Within GGA-PBEsol, a two-dimensional (2D) nanosheet of Ga3TeSeS (remark: doubtful: it includes the strain energy of another functional's geometry) is found to have an energy of mixing from Ga3TeSe2 and Ga3TeS2 as such sheets of 0.562 meV/atom.